[HSE06 on r²SCAN geometries] SiC (No. 216), nitrogen interstitial at the C-core Lomer edge dislocation, Burgers vector 1/2⟨110⟩, line along ⟨110⟩, glide plane (001), core structure: 5/7 ring, one defect per 12.3 Å of line (remark: not checked against measurements; the crystal between the cell's cores is strongly sheared): equilibrium charge state q at the dislocation core for EF = E_VBM + Eg/2 = 1 e, thermodynamically stable defect charge state in bulk, midgap Fermi level = 1 e, core-site defect level (+1/0) above bulk Ev = 1.54 eV, core-site defect level (0/-1) above bulk Ev = 1.90 eV, charge transition level ε(+3/+1) in the bulk, relative to the VBM = 0.87 eV, charge transition level ε(+1/0) in the bulk, relative to the VBM = 1.12 eV
[PBEsol on r²SCAN geometries] interstitial Sc atom in amorphous hydrogenated silicon nitride, a-SiN:H, containing 20 at.% H, EF = Eg/2 above the VBM (remark: not checked against measurements; the glass is a bond-switching model; the guest binds to a flaw of the glass in some cells): energetically favoured charge state = 1 e